Computed values

Q: What does DFT (r2SCAN) give for the (010) surface plane of MnCoSn intermetallic (Cmcm, no. 63)?
A: The surface energy is 1.22 J/m2.

Q: What does DFT (r2SCAN) give for the (102) surface plane of HfGe$_{2}$N$_{4}$ (P4$_{1}$22, no. 91) (remark: may be polar)?
A: The surface energy is 1.54 J/m2.

Task: estimate the r2SCAN+rVV10 result for the ($\bar{1}$11) surface plane of ordered Cs$_{2}$Te$_{1.5}$S$_{1.5}$ (P1, no. 1).
Answer: surface energy 0.26 J/m2

Task: estimate the DFT (r2SCAN) result for the (001) surface of Zn3BeAl8O16 (P-4m2).
Answer: surface energy 1.60 J/m2